Calculated properties

r2SCAN predicts that PdCr$_2$O$_6$ in P2/m, No. 10 has a decomposition energy ΔE$_d$ (compound minus competing phases) of 35 meV per atom and a density of states at the Fermi energy of 0.21 per eV per atom.
r2SCAN+rVV10 predicts that CdZn7P16 in C2 has a decomposition energy ΔE$_d$ (compound minus competing phases) of 6 meV per atom.
r2SCAN gives ordered Na$_{0.5}$Li$_{2.5}$Ga$_{3.5}$Al$_{0.5}$SbTe$_6$ in P1, No. 1 a decomposition energy ΔE$_d$ (compound minus competing phases) of 19 meV per atom.
r2SCAN predicts that Sc$_5$Zr$_{11}$HgB$_{30}$Bi in P3m1, No. 156 has a decomposition energy ΔE$_d$ (compound minus competing phases) of 33 meV per atom and a density of states at the Fermi energy of 0.20 per eV per atom.